Al + Zn system (two neutral atoms in free space), spin-polarized (unrestricted), lowest state found
functional: scalar-relativistic r²SCAN
remark: spin-contaminated, so the true ground state's may differ
net unpaired electron count at an internuclear distance of 0.7 Å: 1

an isolated pair of neutral Al and Tc atoms, lowest electronic state found, spin-unrestricted
functional: scalar-relativistic CCSD(T)
remark: less sure, as one determinant describes the pair poorly; unlike r2SCAN's
net unpaired electron count at an internuclear distance of 1.5 Å: 2

Tc + Te system (two neutral atoms in free space), spin-polarized (unrestricted), lowest state found
functional: scalar-relativistic r²SCAN
net unpaired electron count at an internuclear distance of 0.35 Å: 1
net unpaired electron count at an internuclear distance of 0.4 Å: 3
net unpaired electron count at an internuclear distance of 0.45 Å: 3
net unpaired electron count at an internuclear distance of 0.5 Å: 5
net unpaired electron count at an internuclear distance of 0.6 Å: 3
net unpaired electron count at an internuclear distance of 0.7 Å: 1

an isolated pair of neutral Na and Se atoms, lowest electronic state found, spin-unrestricted
functional: scalar-relativistic r²SCAN
net unpaired electron count at an internuclear distance of 0.2 Å: 3
net unpaired electron count at an internuclear distance of 0.25 Å: 1
net unpaired electron count at an internuclear distance of 0.3 Å: 1
net unpaired electron count at an internuclear distance of 0.35 Å: 1
net unpaired electron count at an internuclear distance of 0.4 Å: 1
net unpaired electron count at an internuclear distance of 0.45 Å: 1